formula	space group	method	energy of formation [eV per atom]
LuPdPtSn	F-43m	DFT-r2SCAN	-0.9
YPdGe	Imm2	DFT-r2SCAN	-1.1
Li-Ag compound LiAg3	Pm-3m, No. 221	DFT-r2SCAN	-0.1
mercury platinum sulfide (HgPt4S5)	C2/c, No. 15	r²SCAN+rVV10	-0.4
magnesium nickel phosphide (Mg6Ni16P7)	Fm-3m, No. 225	DFT-r2SCAN	-0.5
Fe-Ni-Be compound FeNiBe3	Cmcm, No. 63	DFT-r2SCAN	-0.2
potassium gallium hydride (KGaH2)	Cmcm, No. 63	DFT-r2SCAN	-0.3
scandium titanium boride (ScTiB4)	P6/mmm, No. 191	DFT-r2SCAN	-1.0